DFT results

PBE+D3(BJ) gives P at the Se position (P_{Se}) (next to 1 Nb and 2 Ti) in monoclinic TiNbSe2Te2 in Pm, No. 6 (1 out of 8) a density of electronic states g(E) within roughly 0.4 eV on either side of the Fermi level of 0.531 states/eV per atom.

PBEsol gives the (110) surface plane of tetragonal TaWMo in I4mm, No. 107 (4.5-Å-thick slab) a work function φ of 4.6 eV.